crystal & symmetry & system & theory & remark & result \\
\hline
Ga8P3As2Sb3 & Pm & - & SevenNet-0 (machine-learned potential) & - & shear modulus (VRH average) 21.00 GPa; Young's modulus E in the Hill approximation 55.65 GPa \\
Au4 Cl3 N3 & C2 & - & PET-MAD-S 1.6 (machine-learned potential) & - & atomic volume 18.0 Å³/atom \\
O1 Se1 Tl1 Y1 & Pmm2 & - & B3LYP & - & computed Eg^dir 2.508 eV \\
Ce1 Cs1 O2 & P4/mmm & +1% uniaxial strain along [001] & PBE & doubtful & electronic density of states near the Fermi level (within about 0.2 eV) 0.870 states/eV per atom; spin polarisation in the vicinity of the Fermi level 82.29 % \\